formula, space group, theory, remark, energy of mixing from KAgC2 and KAuC2 in the P42/mmc structure [meV/atom]
K2AgAuC4, #47, rMS-RPBEl, doubtful: it includes the strain energy of another functional's geometry, -0.350